First-principles data

band alignment (HSE06, as a correction to r2SCAN) predicts that the (113) surface of Ba4Sr4CaCd3Mo4O24 (P-1) (against: GaAs) (remark: about 1.0 eV less on a face of like energy) has a lower of the HSE06 electron and hole injection barriers from GaAs of 0.85 eV.
DFT-PBEsol gives InAlSiS4 (I222) an E_form of -0.76 eV/atom.